formula & space group & method & remark & (ħω_p,a)² [eV²] & squared Drude plasma frequency (ħω_p)² along c [eV²] \\
\hline
Pd-Bi compound PdBi & P6₃/mmc, No. 194 & r2SCAN with spin–orbit coupling & not checked against measurements & 37.8 & 31.4 \\